Simulation summary

As2Ca2Mg2O [#139] was studied in r2SCAN+rVV10, where its formation enthalpy equals -1.77 eV/atom.